DFT results

| Crystal | Symmetry | Theory | Result |
|---|---|---|---|
| Pb4CdHgS4Se2 | P1 | DFT (LDA) | volume 24.6 Å³/atom |
| Ta$_{2}$MoWN$_{4}$ | Amm2 | PET-OMat-S (machine-learned potential) | energy of formation -0.78 eV/atom |